Simulation summary

Formula; Symmetry; Theory; Colour CIELAB (L*); Colour CIELAB (a*); Colour CIELAB (b*); Colour CIELAB (C*)
NdPd2O4; I41/a, tetragonal; r²SCAN; 52; -3; -13; 13
MgZr6Zn23; Fm-3m, cubic; r²SCAN; 77; 3; 4; 4
TaAuAl2; P4/mmm; r²SCAN; 72; 1; -3; 3
Pd15PtZn4; P4/mmm, tetragonal; r²SCAN; 84; 1; 3; 3
Sr2Pd3PtBi4; P-4m2, tetragonal; r²SCAN+rVV10; 73; 5; 9; 10
Sr2Sn3Bi3; P-62m, hexagonal; r²SCAN+rVV10; 81; -3; -2; 4
YThPd6; P4/mmm, tetragonal; r²SCAN; 78; 1; -3; 3
Ca2Pd4SbAs3; P-4m2, tetragonal; r²SCAN; 77; 4; 29; 29
SrAu8Bi3; P3m1, trigonal; r²SCAN; 83; 1; 2; 2
La2Pt3ZnSi4; P-4m2; r²SCAN; 72; -2; 0.00; 2
Mg5Pd6Ga; Immm; r²SCAN; 82; 3; 13; 13
MgAu7; Fm-3m, cubic; r²SCAN; 84; 17; 19; 25
MnGa4; Im-3m, cubic; r²SCAN; 78; -5; -5; 7
MnFe3Al2; Cmmm, orthorhombic; r²SCAN; 80; 0.00; 6; 6
Sr3RhTi2O9; P4/mmm, tetragonal; r²SCAN; 49; 4; -9; 10
LaAl3Ge3; R-3, rhombohedral; r²SCAN; 74; 2; -6; 6
GaBi; Fmmm; r²SCAN+rVV10; 93; -1; 2; 3
La4CuIn12; Im-3m, cubic; r²SCAN; 87; 0.00; 6; 6
Nb2PdGa; P4/mmm, tetragonal; r²SCAN; 80; 4; 3; 5
Sc3S4; Cmmm, orthorhombic; r²SCAN; 48; -3; -17; 18
Ti4NbCo5; P4/mmm; r²SCAN; 75; 2; -4; 4
PdAs4; P21/c; r²SCAN; 71; -1; -2; 2
Ti6Ru5Ga; Immm, orthorhombic; r²SCAN; 80; 0.00; -1; 1
SrRh4Ge6; I-42m, tetragonal; r²SCAN; 77; -2; -1; 2